Simulation summary

HfGe2 (Cmcm, No. 63), +0.75% biaxial strain in the (001) plane by PET-MAD-S 1.6 (machine-learned potential) => lowest optical phonon frequency at Γ (imaginary shown as negative) 70.50 cm⁻¹
La4Se3O4 (Amm2, No. 38) by r2SCAN => lowest optical phonon frequency at Γ (imaginary shown as negative) 39.02 cm⁻¹, long-wavelength index of refraction (isotropic average) 2.760